Calculated properties

Within r2SCAN, an In atom (bonded to 6 O; 3.66 Å from the defect) at an O vacancy (charge 0; the missing O was bonded to 1 In, 2 Ga and 1 Zn; nearest metals Ga at 1.8 Å, In at 1.8 Å, Zn at 2.5 Å, Ga at 2.5 Å and Ga at 3.5 Å) in amorphous mixed oxide of indium, gallium and zinc in the atomic proportions 3:2:1 (remark: such values missed their lab check, which had only other elements; a learned potential made the glass) is found to have a QCC C_Q for In-115 of -116 MHz and an EFG asymmetry parameter η of 0.58. The band of the rock of PH2 bonded to Ge (one mode per cell) at the reacting site after the step PH3(g) → PH2* + H* (at two bonded surface atoms (bare Ge and bare Ge)) on (110)-oriented silicon with hydrogen surface termination outside the reaction site (cell covering 1.3 square nanometres) was studied in PBEsol (remark: not checked against measurements; the product may have lower forms), where its IR intensity per cell with the field normal to the surface equals 0.0 km/mol. Within harmonic transition-state theory on optB88-vdW//rev-vdW-DF2, the elementary step CH3CH2I* → CH2CH2I* + H* over Ru(0001) in the presence of 1.3 adsorbed PhEt molecules per nm² (1.59 nm² cell, PhEt: ethylbenzene) (remark: the same calculation in rev-vdW-DF2 missed its lab check on clean surfaces' barriers; any barrier to entering the layer is left out; may be too fast, as any rise to the separated fragments isn't counted; a reactant or product has no intact minimum; further bonds break past the saddle) is found to have a log10 of the reactive sticking probability at 300 °C, assuming no blocking by the layer of 0.0. Within r2SCAN, a free-standing 0.43 nm diameter [0001] nanowire of Cu2Al3 (P-3m1) (5 atoms per repeat, as Al3Cu2) is found to have a Fermi-level DOS per atom of 0.625 states/(eV atom). Within ωB97M-V//ωB97X-D3(BJ), the gas-phase dissociation HfCp(NMe2)3⁺ → HfCp(NMe2)2 + NMe2⁺ (rearranged) (remark: not checked against measurements) is found to have a D(0 K) of 2.92 eV. the aqueous cleavage of the Si-O bond of SiF-O at a corner of the cube Si8O12, whose other corners bear H (a cluster model of SiO2) by HF2⁻ (3 extra explicit H2O, [etchant] = 1 M, associative pathway) was studied in ωB97M-V/C-PCM//B3LYP-D4 (remark: this method missed its lab check), where its Gibbs free energy of activation ΔG‡ at 25 °C for the greatest climb from the reactants or any previously reached minimum equals 49.4 kJ mol⁻¹ and its per-bond log10 TST rate (rate in s⁻¹) for 1 M etchant at T = 25 °C equals 4.1. the aqueous reaction H2O + Hf(OH)3(OHfF3) → HfF3(OH) + Hf(OH)4 (undissociated molecules at 1 mol/L in pure water, no explicit solvent) was studied in r2SCAN-D4/SMD//B3LYP-D4 (remark: checked against only a few measurements), where its reaction Gibbs energy Δ_rG at 25 °C equals 10.5 kJ mol⁻¹. As on Ga's site in GaAlSb2 (P-4m2) (an ordered alloy) was studied in DD-RSH-CAM, where its minimum As–Sb interatomic distance in charge state +2 equals 2.68 Å, its magnitude of the As displacement from its lattice site for defect charge +2 equals 0.01 Å, its minimum As–Sb interatomic distance in charge state +1 equals 2.72 Å, its magnitude of the As displacement from its lattice site for defect charge +1 equals 0.01 Å, its minimum As–Sb interatomic distance in charge state 0 equals 2.75 Å and its magnitude of the As displacement from its lattice site for defect charge 0 equals 0.04 Å.